{"formula": "monoclinic ZrO2", "sg": "P21/c", "case": "N on O's site, on the O site with 3 Zr neighbours at a mean 2.09 Å, net spin 1 μB at charge +4 and 0 μB at charge +3, in a metastable form at charge +4", "xc": "r2SCAN", "remark": "it has rearranged away from the named sites; one charge is never the lowest (negative U); the spin is unsure; such barriers missed their lab check, and real ones can be far lower", "classical capture barrier from the configuration-coordinate curves (electron capture at charge +4) [eV]": 1.39}
{"formula": "4H-carborundum", "case": "pair made of As replacing Si and a N interstitial defect, lowest formation energy configuration for each q", "xc": "r2SCAN", "remark": "not checked against measurements", "lowest principal value of the elastic dipole (positive if it expands the crystal) (charge 0) [eV]": 5.0, "middle principal value of the elastic dipole (positive if it expands the crystal) (charge 0) [eV]": 12.9, "highest principal value of the elastic dipole (positive if it expands the crystal) (charge 0) [eV]": 34.4}
{"formula": "reaction MoO2Br2(g) + 3/2 Si2Cl6(g) + 13/2 H2(g) → MoSi2(s) + SiBr2(g) + 9 HCl(g) + 2 H2O(g)", "xc": "rev-vdW-DF2", "remark": "this method missed its lab check, putting depositions too far uphill", "electronic reaction energy [eV]": 5.72, "reaction free energy with each gas at 1 bar (200 °C) [eV]": 3.64, "reaction free energy with each gas at 1 bar (300 °C) [eV]": 3.15, "reaction free energy with each gas at 1 bar (400 °C) [eV]": 2.67}
{"formula": "w-aluminium nitride", "case": "pair made of Mg replacing Al and Y replacing Al, charge -1, atom: Mg with 4 N at 2.00 to 2.06 Å, part of the defect", "xc": "PBEsol ΔSCF on r2SCAN geometries", "remark": "such values missed their lab check, which had only other elements; the frozen core may make Mg's shifts 10 to 20% too large", "core-level Mg 2p binding-energy shift (relative to Mg on Al's site at charge -1) [eV]": 0.01}
{"formula": "subsurface interstitial C in stepped Rh(211)", "case": "C areal density 1.4 nm⁻², energetically preferred site in the top 2.15 Å of the solid", "xc": "rev-vdW-DF2", "remark": "this method missed its lab check on pure metals", "absorption energy (C taken from gaseous CH4 minus 2 H2, negative if exothermic) [eV]": 1.59, "energy relative to C on the surface [eV]": 0.69}
{"formula": "Si(100)-(2×1), with one I on each dimer atom", "case": "etch step (*Si)2(*SiI)SiI + I(g) → Si-I-Si, with the radical bridging the two atoms whose bond has parted (I• breaking the Si-Si back bond), 1.18 nm² cell", "xc": "rev-vdW-DF2//r2SCAN+rVV10", "remark": "r2SCAN+rVV10 missed its lab check on barriers; a higher saddle may lie on the way; a lower path may exist; includes the strain of a crowded layer; its electronic state is in doubt; semilocal DFT tends to lower or remove radicals' barriers; the saddle may be that of another motion; without the halogen atom's spin-orbit coupling", "transition-state energy (relative to the separated reactants) [eV]": 0.71}
{"formula": "monoclinic HfO2", "sg": "P21/c", "case": "Se on O's site, charge +1, spin 1/2, on the O site with 3 Hf at a mean 2.08 Å, about C1 symmetry, nucleus: O with 4 Hf at 2.13 to 2.32 Å, 2.93 Å from the atom with the most spin", "xc": "PBEsol on HSE06 geometries", "remark": "this charge is never the stable one", "isotropic ¹⁷O hyperfine coupling a [MHz]": -8.28, "axial ¹⁷O hyperfine coupling b (A∥ = a + 2b) [MHz]": -3.05, "quadrupole coupling eQVzz/h of ¹⁷O [MHz]": -0.94, "net spin on the atom (in its Voronoi cell) [electrons]": 0.021}
{"formula": "the reaction Al(iPr-amd)I* → Al(iPr-amd)* + I* on Al/Cu-terminated η2-CuAl(001) (axes b < c < a)", "case": "iPr-amd: N,N'-diisopropylacetamidinate", "xc": "RPBE//rev-vdW-DF2", "activation barrier from the adsorbed reactant [eV]": 0.51}
{"formula": "the reaction Co(tmeda)Cl2* → Co(CH3N(CH2)CH2CH2N(CH3)CH3)Cl2* + H* on Co/Si-terminated CoSi(100) precovered with 2.6 N(CH3)2 per nm²", "case": "1.56 nm² cell, tmeda: tetramethylethylenediamine", "xc": "harmonic transition-state theory on rev-vdW-DF2", "remark": "this method missed its lab check on clean surfaces' barriers; an adsorbed state may be short-lived; the barrier may be far too high, as the path may not begin at the reactant's lowest pose; may be too fast, as any rise to the separated fragments isn't counted", "log10 of the forward rate constant in s⁻¹ (200 °C)": -2.4, "log10 of the forward rate constant in s⁻¹ (300 °C)": 0.3, "log10 of the forward rate constant in s⁻¹ (400 °C)": 2.3}
{"formula": "bond scission in SiHCl3* yielding SiHCl2* + Cl* on Si-terminated Mo3Si(110) after adsorption of an additional 8.9 Si atoms nm⁻²", "case": "A = 1.35 nm²", "xc": "r2SCAN+rVV10//rev-vdW-DF2", "remark": "the same calculation in rev-vdW-DF2 missed its lab check on clean surfaces' barriers", "activation barrier from the adsorbed reactant [eV]": 0.77, "reverse activation barrier from the separately adsorbed products [eV]": 1.82, "energy of the transition state relative to the gas-phase reactant [eV]": 0.30}
{"formula": "bare MgO(100)", "case": "ligand transfer O* + COCl2 → O-COCl* + Cl*, which hands Cl to a top Mg atom (originally bonded to 5 O), 1.41 nm² cell", "xc": "r2SCAN+rVV10", "remark": "not checked against measurements", "adsorption energy before reaction (negative if bound) [eV]": -0.52, "reaction energy (from the separated reactants to the product) [eV]": -1.54}
{"formula": "α-cristobalite SiO2(101) with a single-silanol density of 4.9 nm⁻²", "case": "reaction Zr-O-H* + InMe3 → Zr-O-InMe2* + CH4 (next cycle's ligand exchange; following O-H* + ZrCl4 → O-ZrCl3* + HCl and then O-ZrCl3* + H2O → O-ZrCl2(OH)* + HCl and then O-ZrCl2(OH)* + H2O → O-ZrCl(OH)2* + HCl and then O-ZrCl(OH)2* + H2O → O-Zr(OH)3* + HCl; the grafted Zr is bonded to one O and one OH of the surface), simulation cell of area 1.63 nm²", "xc": "transition-state theory on HSE06-D3(BJ)//r2SCAN+rVV10", "remark": "r2SCAN+rVV10 missed its lab check on barriers", "log10 of the rate of crossing the barrier in s⁻¹ (from the gas at 1 Torr, per free site, 100 °C)": 3.9, "log10 of the rate of crossing the barrier in s⁻¹ (from the gas at 1 Torr, per free site, 200 °C)": 2.9, "log10 of the rate of crossing the barrier in s⁻¹ (from the gas at 1 Torr, per free site, 300 °C)": 2.2, "log10 of the rate of crossing the barrier in s⁻¹ (from the gas at 1 Torr, per free site, 400 °C)": 1.8, "log10 of the rate constant of crossing the barrier in s⁻¹ (from the adsorbed state, 100 °C)": 4.6, "log10 of the rate constant of crossing the barrier in s⁻¹ (from the adsorbed state, 200 °C)": 6.0}
{"formula": "diffusion of the Si self-interstitial along the coincidence interface of Si-terminated CoSi2(111) with bcc Ta(110)", "case": "CSL-type match of 5:8 surface cells, in-plane rotation 24.7°, Ta strain 0.5% and -1.5%", "xc": "RPBE", "remark": "the same calculation in r2SCAN missed its lab check; an idealized interface; metastable, as the host can rebuild around the defect; the defect's lowest form includes an antisite, and might come apart", "segregation energy from the same defect in bulk CoSi2 (negative if bound) [eV]": -0.18}
{"formula": "reactant adduct in the vapor-phase protolysis step Ti(OH)2Cl2 + H2O → Ti(OH)3Cl + HCl", "case": "singlet state", "xc": "ωB97X-D3(BJ)", "Ti-Cl distance (bond that the reaction breaks) [Å]": 2.25, "Ti-Cl Mayer bond order (bond that the reaction breaks)": 0.95, "H-O distance (bond that the reaction breaks) [Å]": 0.97, "H-O Mayer bond order (bond that the reaction breaks)": 0.96, "Ti-O distance (bond that the reaction forms) [Å]": 2.38, "Ti-O Mayer bond order (bond that the reaction forms)": 0.29}
{"formula": "diamond-cubic germanium", "case": "P-vacancy complex, N↑ − N↓ equivalent to 1 μB at q = 0 and 0 μB at q = -1", "xc": "DD-r2SCAN", "remark": "the spin is unsure; depends on the cell's size", "transition level above valence band (0/-1) [eV]": 0.16, "transition level below conduction band (0/-1) [eV]": 0.54}
{"formula": "bare bixbyite In2O3(111)", "case": "ligand transfer O* + TaF5 → O-TaF4* + F*, which hands F to a top In atom (originally bonded to 5 O), 1.78 nm² cell", "xc": "r2SCAN+rVV10", "F-In distance at the transition state (a bond that the reaction forms) [Å]": 3.42, "Ta-O distance at the transition state (a bond that the reaction forms) [Å]": 1.88, "Ta-F distance at the transition state (a bond that the reaction breaks) [Å]": 3.09, "lower bound on the transition state's imaginary frequency [cm-1]": 93}